Computed values

With MACE-MPA-0 (machine-learned potential), we obtain for Be2GeTiP4 (I-4) a bulk modulus of 72 GPa. With SOGGA, we obtain for Sc7ZrAs4 (I-42m) a mean atomic volume of 19 A^3/atom. Calculations on In2AlTi2Zr (I4/mmm) with PBEsol yield a density of states within about 0.4 eV of the Fermi energy of 0.808 states/eV per atom, a modulus of rigidity (Hill average) of 59.21 GPa, a modulus of elasticity (Hill average) of 150.6 GPa, an elastic constant C11 of 162.3 GPa, an elastic constant C12 of 84.43 GPa and an elastic constant C13 of 84.35 GPa. Calculations on B3As2Sb (I-4m2) ([001], [110] shear strain component = +4.5%) with PBEsol yield a lowest zone-centre optic mode frequency (negative when imaginary) of 131.7 cm-1, a mean κ_lat (T = 300 K) of 267.6 W/mK, a lattice thermal conductivity κ_⊥ (normal to c) at room temperature of 319.5 W/mK and a directionally averaged lattice thermal conductivity at room temperature without isotope scattering of 318.9 W/mK. With PBEsol, we obtain for Zn2NaRbP2 (P-3m1) a Debye temperature from elastic constants of 328.1 K. With PET-MAD-S 1.6 (machine-learned potential), we obtain for GaAlIn2As4 (P2/m) (remark: doubtful: the cell and its end members may not have kept one structure) an E_mix (ref. GaAl3As4 and GaIn3As4, both P2/m) of 11.49 meV atom⁻¹. Calculations on zinc-blende boron phosphide (-3% (110) biaxial strain) with PBEsol yield a lowest zone-centre optic mode frequency (negative when imaginary) of 833.9 cm-1, a mean κ_lat (T = 300 K) of 639.0 W/mK and a directionally averaged lattice thermal conductivity at room temperature without isotope scattering of 738.3 W/mK. As measured, unstrained BP (F-43m) has a thermal conductivity of 490 W/(m K). With PBEsol, we obtain for MgAg2SnSe4 (I-42m) (-0.5% biaxial strain in the (100) plane) a computed band gap of 0.0 eV. Calculations on Ga2In3P2Sb3 (C2) (+0.8% (010) biaxial strain) with LMBJ yield a computed band gap of 0.8 eV. Calculations on AlTaN (P4/nmm) with LDA yield a density of states within about 0.2 eV of the Fermi energy of 0.356 states/eV per atom. With SevenNet-0 (machine-learned potential), we obtain for CdAg2SiSSe3 (Cm) (+2% (001) biaxial strain) a lowest zone-centre optic mode frequency (negative when imaginary) of 33.13 cm-1. With PBEsol, we obtain for ZrWGe2Si2 (C2/m) (remark: without LO-TO splitting) a highest optical phonon frequency at Γ of 317 cm-1.